{"formula": "Ir_i in a-SiBCN:H (8% H)", "case": "charge 0, mean over cells", "xc": "DD-PBE0 on r2SCAN geometries", "remark": "not checked against measurements; the glass is a bond-switching model; the guest binds to a flaw of the glass in some cells; charge or spin leaves the guest in some cells; may be too low, as a lower state was found; a lower path may be missing", "migration barrier over 10 Å from the lowest-energy site [eV]": 5.06}
{"formula": "amorphous In-Ga-Zn oxide (In:Ga:Zn = 10:1:1)", "case": "In atom (bonded to 6 O; 3.05 Å from the defect) at interstitial H (charge -1; as a hydroxyl; nearest metals In at 2.7 Å, In at 2.8 Å, In at 2.8 Å, In at 3.0 Å and In at 3.0 Å)", "xc": "r²SCAN", "remark": "such values missed their lab check, which had only other elements; a learned potential made the glass; metals trap two of the electrons, and in HSE06 such forms are almost never as stable as charge +1; includes a lasting rearrangement of the glass", "C_Q (e²qQ/h) of ¹¹⁵In [MHz]": -299, "quadrupole asymmetry parameter η": 0.37}